First-principles data

When the reaction O-H* + MoO2Cl2 → O-MoO2Cl* + HCl at a full inhibitor layer of (diethylamino)trimethylsilane (bound by SiMe3(NEt2) + H* → SiC3H9* + C4H11N; 2.8 per nm²) on amorphous SiO$_{2}$ with 4.1×10¹⁴ OH/cm² (surface cell area 1.45 nm²) is calculated with rev-vdW-DF2//r2SCAN+rVV10 (remark: not checked against measurements; one patch of a glass that a learned potential made; the slab has a lower form), the E$_{TS}$ relative to the separated reactants is 0.99 eV, the activation barrier from the adsorbed state is 1.37 eV, the E(adsorbed products) − E(separated reactants) is 0.32 eV and the reaction energy from the separated reactants to the separated products is 0.50 eV.